Formula, Symmetry, Method, "Bandgap (r2SCAN, SOC included) [eV]"
BeBi2Fr4, "R-3m, rhombohedral", r²SCAN+SOC, 0.43
C2CaF6O6S2, "R-3, rhombohedral", r²SCAN+SOC, 7.41
Ac2CsF7, "Cmmm, orthorhombic", r²SCAN+SOC, 6.25
CuS2ScSeSn, "Cmcm, orthorhombic", r²SCAN+SOC, 0.78
Ag2F4Mg, "Cmmm, orthorhombic", r²SCAN+SOC, 1.72
TeF4, P212121, r²SCAN+SOC, 4.82
C7H7BF3KO, "Pca21, orthorhombic", r²SCAN+SOC, 4.18
CaO12S3Ti, "R3c, rhombohedral", r²SCAN+SOC, 2.81